Simulation summary

Si(100)-(2×1) with coadsorbed NH₂ and H (one pair per dimer, all NH₂ along one edge of the dimer row), band of the wag of NH2 bonded to Si (mixed with the Si-N stretch of NH2 bonded to Si; 4 modes per cell) at the reacting site before the step N-H* + MoO2Cl2 → N-MoO2Cl* + HCl, lateral cell size 1.2 nm² by r2SCAN+rVV10 (remark: not checked against measurements; this method's intensities are noisy on Si and Ge, and weak ones by twofold or more) -> infrared intensity (per cell, field normal to the surface) 180 km/mol
OH-terminated α-cristobalite SiO₂(101) with 4.9 single Si-OH groups per nm², band of the bend of OH bonded to Si (mixed with the motion of the slab's own bonds; Si-O stretch of OH bonded to Si; 2 modes per cell) at the reacting site before the step O-H* + InMe3 → O-InMe2* + CH4, lateral cell size 1.6 nm² by PBEsol (remark: not checked against measurements) -> infrared intensity (per cell, field normal to the surface) 11 km/mol